{"compound": "ZnHgSeS", "space_group": "Cc, No. 9", "system": "+2.4% [010] uniaxial strain, lateral dimensions fixed", "method": "r2SCAN meta-GGA", "lowest optical-branch frequency at the BZ center (negative for an imaginary mode) [cm^-1]": 33.01}
{"compound": "CdLiRbO2", "space_group": "C2/m, No. 12", "system": "(001)-plane biaxial strain: +3%, cell clamped out of plane", "method": "r2SCAN meta-GGA", "lowest optical-branch frequency at the BZ center (negative for an imaginary mode) [cm^-1]": 50.78, "mean electronic dielectric constant ε_∞": 3.540, "isotropically averaged refractive index n(λ → ∞)": 1.881}
{"compound": "Ga2In2PSb3", "space_group": "P3m1, No. 156", "system": "constrained to the In2Ga2AsSb3 lattice", "method": "DFT (PBEsol)", "lowest optical-branch frequency at the BZ center (negative for an imaginary mode) [cm^-1]": 28.50}
{"compound": "PbMg2S3", "space_group": "P-3m1, No. 164", "method": "PET-OMAD-S (machine-learned potential)", "lowest optical-branch frequency at the BZ center (negative for an imaginary mode) [cm^-1]": 72.35, "directionally averaged lattice thermal conductivity κ_L at 300 K [W m-1 K-1]": 2.391, "κ_L perpendicular to c at 300 K [W m-1 K-1]": 2.591, "lattice contribution to the c-axis thermal conductivity at 300 K [W m-1 K-1]": 1.990, "Tr(κ_L)/3 at 300 K with zero isotopic mass variance [W m-1 K-1]": 2.407}